DFT results

crystal	space group	theory	mean atomic volume [A^3/atom]
ordered In$_{0.5}$Al$_{0.5}$N	No. 26	PET-MAD-S 1.6 (machine-learned potential)	12.7